- CrB-type VB, isolated Al solute atom: DFT (r2SCAN) (remark: it replaces V) heat of solution ΔH$_{sol}$ at the solubility limit 0.88 eV, solute relaxation volume 0.9 Å³ per solute atom
- ordered Cd$_{0.875}$Zn$_{0.125}$Te [F$\bar{4}$3m, cubic], Li$_{Zn}$ center: hybrid DFT (HSE06) acceptor level (0/-1) above E$_v$ 0.08 eV, acceptor level (0/-1) below E$_c$ 1.53 eV
- V2CrGe [P42/mmc], (001) surface, ending in half a plane of Cr over V2Ge: DFT (r2SCAN) local magnetic moment of the topmost Cr atoms 3.30 Bohr magnetons
- corundum (Al$_2$O$_3$), Cl$_{O}$–Ge$_{Al}$: hybrid DFT (HSE06) metastable double donor level (+2/+1) above E$_v$ 4.96 eV, metastable double donor level (+2/+1) below E$_c$ 3.15 eV, metastable donor level (+1/0) above E$_v$ 4.46 eV, metastable donor level (+1/0) below E$_c$ 3.64 eV
- GaCuSr$_2$ [R3m, rhombohedral]: r2SCAN+rVV10 average volume per atom 32.7 A^3/atom
- orthorhombic W$_3$Sc$_2$O$_{12}$, Sc$_{i}$ center: r2SCAN with HSE06 band edges (remark: further charges may be stable) photoluminescence linewidth at 300 K for recombination of a valence-band hole with the defect in charge state +2 0.81 eV
- Cd3ZnO4 [Pmn21], interstitial Zn: hybrid DFT (HSE06) (remark: further charges may be stable) double donor level (+2/+1) above E$_v$ 1.26 eV, double donor level (+2/+1) below E$_c$ 0.05 eV, donor level (+1/0) above E$_v$ 1.29 eV, donor level (+1/0) below E$_c$ 0.01 eV
- ordered Cd$_{0.25}$Zn$_{0.75}$Se [P$\bar{4}$m2, tetragonal], Se$_{i}$ center: r2SCAN+rVV10 with HSE06 band edges emission bandwidth at 300 K for electron capture by a center of charge +1 0.27 eV
- Se$_{0.125}$Te$_{0.875}$O$_3$ [R$\bar{3}$c, rhombohedral], disordered solid solution: hybrid DFT (HSE06) theoretical band-gap energy 2.69 eV
- ErCd3 [Cmcm], (001) surface, ending in ErCd3 over ErCd3: DFT (r2SCAN) vertical relaxation of surface erbium (negative towards the centre of the slab) -0.06 Å, vertical relaxation of surface cadmium (negative towards the centre of the slab) 0.13 Å
- TbCo2B2 [I4/mmm], (001) surface, ending in half a plane of Tb over B: DFT (r2SCAN) workfunction 1.99 eV
- Mg2In2Se5 [P-3m1], Mg on In's site, in the growth that favours it most: r2SCAN+rVV10 with HSE06 band edges ΔE$_f$(q = +1) with the Fermi energy at the VBM 0.57 eV, ΔE$_f$(q = 0) with the Fermi energy at the VBM 0.60 eV, ΔE$_f$(q = -1) with the Fermi energy at the VBM 1.06 eV
- InNaK$_2$Sb$_2$ [Cmce, orthorhombic], (130) facet, outermost layer K, subsurface Sb, K, NaIn, Sb, K and Sb: r2SCAN+rVV10 theoretical E$_g$(surface) 1.08 eV
- CsSbPo$_2$ [P2$_1$/c, monoclinic], Al$_{Sb}$ center: hybrid DFT (HSE06) transition level (+2/0) above E$_v$ 0.24 eV, transition level (+2/0) below E$_c$ 0.51 eV
- HfMg$_2$O$_4$ [C2/m, monoclinic], Dy$_{Mg}$ center: r2SCAN with HSE06 band edges (remark: further charges may be stable) zero-phonon line (ZPL) for hole capture at q = 0 4.64 eV, reorganisation energy λ for hole capture by a centre of charge 0 1.37 eV, average phonon energy for hole capture in charge state 0 56 meV, lower-bound Huang-Rhys factor for capture of a hole by the defect with charge 0 24.7, classical hole capture barrier (q = 0) 1.94 eV, luminescence band maximum for radiative capture of a hole by the defect with charge 0 3.27 eV
- Pb [Fm$\bar{3}$m, cubic], (111) facet, outermost layer Pb, subsurface Pb: DFT (r2SCAN) tensile surface stress τ averaged over in-plane directions -0.5 N/m